First-principles data

| Crystal | System | Theory | Remark | Closest Pd-Ti separation at the solute atom [Å] | Closest Pd-Cu separation at the solute atom [Å] | Pd solute charge from Bader analysis [e] | Local magnetic moment of the Pd solute from Hirshfeld analysis [Bohr magnetons] | Voronoi volume of the Pd solute [Å3] |
|---|---|---|---|---|---|---|---|---|
| interfacial Pd in the Cu(111)/Ti-TiN(111) coincidence interface (Ti-terminated TiN) | solute at its lowest-energy site, one per 0.66 nm², with TiN strained -2.4% and -2.4% to fit a 4:3 surface-cell match at 30° rotation | DFT (r2SCAN) | an idealized interface, with no sites tried inside the TiN | 2.43 | 2.48 | -0.74 | 0.00 | 13.1 |